Calculated properties

Crystal & Symmetry & Method & Remark & Result \\
\hline
C$_{4}$Mn$_{16}$Si & C2/m & r2SCAN meta-GGA & - & maximum sphere-projected spin moment 3.95 Bohr magnetons \\
AlGa$_{3}$Ge$_{2}$Y$_{3}$ & P$\bar{6}$2m & r2SCAN meta-GGA & - & R at λ = 450 nm 55 %; R at λ = 550 nm 55 %; R at λ = 633 nm 59 %; R at λ = 650 nm 59 % \\
KCuCrSe2S & P21/m & r2SCAN meta-GGA & - & avg. Bader charge (K) 0.82 e; avg. Bader charge (Cu) 0.42 e; avg. Bader charge (Cr) 1.34 e; avg. Bader charge (Se) -0.80 e; avg. Bader charge (S) -0.98 e \\
C$_{16}$H$_{13}$BF$_{2}$O$_{3}$ & P$\bar{1}$ & r²SCAN+rVV10 & - & O 2p PDOS per atom integrated over occupied states 4.4; barycentre of the filled part of the O 2p band referenced to the valence band edge E$_{v}$ -4.98 eV; F 2p PDOS per atom integrated over occupied states 5.5; barycentre of the filled part of the F 2p band referenced to the valence band edge E$_{v}$ -4.90 eV \\
GaMoZr$_{2}$ & P4/mmm & r2SCAN meta-GGA & metallic, and in good metals electrons carry most of the heat & Pugh's ductility index (B/G) 2.75; longitudinal wave velocity 5.06 km/s; transverse elastic wave velocity v$_{t}$ 2.51 km/s; Debye-averaged speed of sound 2.81 km/s; characteristic Debye temperature Θ 315 K; amorphous limit of the lattice thermal conductivity 0.79 W m-1 K-1 \\
Zr3CoBi & P21/m & r2SCAN meta-GGA & - & heat of formation -0.34 eV/atom \\
Ba$_{3}$OS$_{2}$ & C2/c & r²SCAN+rVV10 shifted to the HSE06 gap & - & refractive index n (λ → ∞) 2.04; optical permittivity ε$_{opt}$ 4.17; real part of the complex refractive index at 589 nm 2.12; long-wavelength Δn 0.021; 589 nm birefringence 0.022; Abbe number 18 \\
Y2MnIr2 & Immm & r2SCAN meta-GGA & - & total DOS at the Fermi energy calculated with SOC 0.59 per eV per atom; cohesive energy with SOC 5.62 eV/atom \\